Calculated properties

low-density amorphous structure of InGaZnO₄ at 5.53 grams per cubic centimetre, O atom (bonded to 1 Ga and 3 Zn; 3.72 Å from the defect) at an O vacancy holding two H (charge +2; as one H on metal and a hydroxyl; the missing O was bonded to 1 In and 2 Ga; nearest metals Ga at 1.7 Å, In at 2.2 Å, Ga at 2.5 Å, Zn at 3.0 Å and Ga at 3.5 Å); HSE06 on r2SCAN geometries (remark: such values missed their lab check; a learned potential made the glass); ¹⁷O quadrupole coupling constant (C_Q): -1.30 MHz